Q: What does HSE06 ΔSCF on r2SCAN geometries give for a Ga atom (neighbours O at 1.83, 1.84, 1.85 and 1.88 Å; nearest metal Ga at 3.06 Å; 2.33 Å from the defect) at interstitial H (charge +1; as a hydroxyl; nearest metals Ga at 2.3 Å, In at 2.8 Å, In at 2.9 Å, In at 3.2 Å and In at 3.3 Å) in a-InGaZnO4 at a low density of 5.53 g/cm³ (remark: not checked against measurements; a learned potential made the glass; without the cell's charged background, about 0.2 eV higher per unit of positive charge)?
A: The core-level Ga 2p binding-energy shift (relative to its element's mean in the defect-free film) is 0.24 eV.

Task: estimate the ωB97M-V//r2SCAN+rVV10 result for the reaction Hacac → acac* + H* (by O-H scission; Hacac = acetylacetone (enol)) on a-HfO2 with an OH site density of 6.7 sites/nm² (1.19 nm² cell) (remark: r2SCAN+rVV10 missed its lab check on barriers; one patch of a glass that a learned potential made).
Answer: activation barrier (from the adsorbed state) 0.35 eV and transition-state energy (relative to the separated reactants) -1.17 eV

Q: What does HSE06 ΔSCF on r2SCAN+rVV10 geometries give for an O atom (in ClMoO2; bonded to Mo) of the adsorbed product of the step MoO2Cl2 → MoO2Cl* + Cl* on clean (10-10) surface of GaN (coverage 1.01 per nm²) (remark: not checked against measurements; the product may have lower forms; less sure, as electrons probably drifted into a level that the hole pulls down)?
A: The core-level O 1s binding-energy shift (relative to O bonded to Mo in gaseous MoO2Cl2) is -2.27 eV.

Task: estimate the B2GP-PLYP-D3(BJ)//ωB97X-D3(BJ) result for the unimolecular gas-phase decomposition of Al(GeH3)Cl2 to AlCl2 + GeH3 (remark: not checked against measurements).
Answer: bond dissociation energy at 0 K 2.96 eV

Q: What does RPBE on rescaled r2SCAN geometries give for a substrate-free layer, 1.04 nm thick, parallel to the (100) plane of ruthenium monoaluminide (RuAl) in Pm-3m (7 atomic layers, both faces Al-terminated, with 5.6 H atoms/nm² adsorbed in an ordered layer on the top face) (remark: not checked against measurements)?
A: The adsorption energy per H atom (against ½ H2, negative if bound, without zero-point energy) is 0.01 eV.

Q: What does scalar-relativistic MP2 give for an isolated pair of neutral He and Zn atoms (lowest electronic state found, relative to the separate atoms) (remark: not checked against measurements)?
A: The interaction energy (0.6 Å apart) is 80.08 eV, the interaction energy (0.7 Å apart) is 49.04 eV, the interaction energy (0.8 Å apart) is 30.44 eV, the interaction energy (0.9 Å apart) is 19.23 eV, the interaction energy (1 Å apart) is 12.48 eV and the interaction energy (1.1 Å apart) is 8.371 eV.

Task: estimate the HSE06-D3(BJ)//r2SCAN+rVV10 result for a full inhibitor layer of acetylacetone (enol) (bound by Hacac + OH* → C5H7O2* + H2O) on a-Al2O3 with an OH site density of 7.2 sites/nm² (1.11 nm² cell, 3.6 molecules per nm²) (remark: r2SCAN+rVV10 missed its lab check on layers' densities and losses; one patch of a glass that a learned potential made; the slab has a lower form).
Answer: mean reaction energy per molecule -0.31 eV and reaction energy of putting back the most weakly held molecule 0.13 eV

Task: estimate the B2GP-PLYP-D3(BJ)//ωB97X-D3(BJ) result for the gas-phase dissociative electron attachment e⁻ + CoEt(CO)3 → Co(CO)3⁻ + C2H5 (remark: not checked against measurements; the double hybrid and the other functionals disagree).
Answer: thermochemical threshold energy at 0 K -1.48 eV